Computed values

compound & space group & functional & result \\
\hline
Ni$_{3}$Cd$_{4}$Mg$_{14}$O$_{21}$ & C2/m, #12 & r2SCAN+U & modulus of rigidity 103 GPa; modulus of elasticity 255 GPa \\
Ti3Cu3Sb4 & Cmcm & r2SCAN+rVV10 & net magnetization 0.00 μB per atom \\